{"formula": "ordered In0.5Ga0.5As", "case": "primary Ga recoil, CuAu-ordered ZB, knock-on atom with 4 As neighbours, 144-atom box at 0 K, recoil direction [-0.61 -1 0.69], 12° off the nearest bond, undeflected path passing 0.5 Å from the As atom 2.4 Å ahead, single 15.7 eV recoil run", "xc": "RPBE on r2SCAN geometries", "remark": "not checked against measurements", "excess energy of the relaxed damaged cell over the undamaged cell [eV]": 5.05}
{"formula": "the product complex of the gas-phase ligand exchange GaF3 + SiCl(CH3)3 → GaClF2 + SiF(CH3)3", "case": "singlet", "xc": "ωB97M-V//ωB97X-D3(BJ)", "remark": "not checked against measurements", "enthalpy at 298 K with respect to the infinitely separated reactants [kJ mol⁻¹]": -155.3}